Within RPBE, a single Zn adatom at a type-A step edge (square microfacet) of Ru(0001) (remark: the same calculation in r2SCAN+rVV10 missed its lab check on barriers) is found to have a terrace migration energy for hopping, upper terrace of 0.069 eV, an Ea for hopping along the step foot of 0.396 eV, a step-edge crossing barrier for a downward hop, referenced to the adatom at the upper edge of 0.096 eV and a saddle-point energy for hopping down the step relative to the terrace-diffusion saddle point of 0.120 eV.
a single Mn adatom at a close-packed step on the Ag(100) surface was studied in r²SCAN+rVV10 (remark: this method missed its lab check on barriers), where its terrace migration energy for hopping, upper terrace equals 0.485 eV, its Ea for hopping along the step foot equals 0.337 eV, its step-edge crossing barrier for a downward hop, referenced to the adatom at the upper edge equals 0.684 eV, its saddle-point energy for hopping down the step relative to the terrace-diffusion saddle point equals 0.295 eV, its Eex for descent of the step (from the upper edge) equals 0.373 eV and its ES barrier for descent by exchange, E_saddle(step) − E_saddle(terrace) equals -0.016 eV.
a single Ti adatom at an A step (with a square microfacet) of Au(111) was studied in r²SCAN+rVV10 (remark: this method missed its lab check on barriers; the adatom is metastable, as it's lower once it enters or rearranges the surface; it may sink or react before it hops), where its terrace migration energy for hopping, upper terrace equals 0.084 eV, its Ea for hopping along the step foot equals 0.532 eV, its step-edge crossing barrier for a downward hop, referenced to the adatom at the upper edge equals 0.597 eV and its saddle-point energy for hopping down the step relative to the terrace-diffusion saddle point equals 0.513 eV.
Within RPBE, a single Ir adatom at a type-A step edge (square microfacet) of Hf(0001) (remark: the same calculation in r2SCAN+rVV10 missed its lab check on barriers; the slab's magnetism may be an artefact) is found to have a terrace migration energy for hopping, upper terrace of 0.427 eV, a step-edge crossing barrier for a downward hop, referenced to the adatom at the upper edge of 0.871 eV, a saddle-point energy for hopping down the step relative to the terrace-diffusion saddle point of 0.421 eV, an Eex for descent of the step (from the upper edge) of 0.795 eV and an ES barrier for descent by exchange, E_saddle(step) − E_saddle(terrace) of 0.345 eV.
a single Pd adatom at a type-A step edge (square microfacet) of Re(0001) was studied in GGA-PBEsol (remark: the same calculation in r2SCAN+rVV10 missed its lab check on barriers), where its terrace migration energy for hopping, upper terrace equals 0.357 eV, its Ea for hopping along the step foot equals 0.829 eV, its step-edge crossing barrier for a downward hop, referenced to the adatom at the upper edge equals 0.579 eV, its saddle-point energy for hopping down the step relative to the terrace-diffusion saddle point equals 0.226 eV, its Eex for descent of the step (from the upper edge) equals 0.856 eV and its ES barrier for descent by exchange, E_saddle(step) − E_saddle(terrace) equals 0.503 eV.
a single Ir adatom at a close-packed step of V(110) was studied in GGA-PBEsol (remark: the same calculation in r2SCAN+rVV10 missed its lab check on barriers), where its terrace migration energy for hopping, upper terrace equals 0.438 eV, its Ea for hopping along the step foot equals 0.472 eV, its step-edge crossing barrier for a downward hop, referenced to the adatom at the upper edge equals 1.722 eV, its saddle-point energy for hopping down the step relative to the terrace-diffusion saddle point equals 1.411 eV, its Eex for descent of the step (from the upper edge) equals 0.313 eV and its ES barrier for descent by exchange, E_saddle(step) − E_saddle(terrace) equals 0.003 eV.
Within r²SCAN+rVV10, a single W adatom at an A step (with a square microfacet) of Ir(111) (remark: this method missed its lab check on barriers) is found to have a terrace migration energy for hopping, upper terrace of 0.654 eV, an Ea for hopping along the step foot of 1.329 eV, a step-edge crossing barrier for a downward hop, referenced to the adatom at the upper edge of 1.135 eV, a saddle-point energy for hopping down the step relative to the terrace-diffusion saddle point of 0.356 eV, an Eex for descent of the step (from the upper edge) of 0.572 eV and an ES barrier for descent by exchange, E_saddle(step) − E_saddle(terrace) of -0.207 eV.
Within r²SCAN+rVV10, a single Nb adatom at a close-packed step on the Rh(100) surface (remark: this method missed its lab check on barriers; the program warned about an electronic state; the slab's magnetism may be an artefact) is found to have a terrace migration energy for hopping, upper terrace of 1.122 eV, an Ea for hopping along the step foot of 0.846 eV, a step-edge crossing barrier for a downward hop, referenced to the adatom at the upper edge of 1.816 eV, a saddle-point energy for hopping down the step relative to the terrace-diffusion saddle point of 1.050 eV, an Eex for descent of the step (from the upper edge) of 0.682 eV and an ES barrier for descent by exchange, E_saddle(step) − E_saddle(terrace) of -0.083 eV.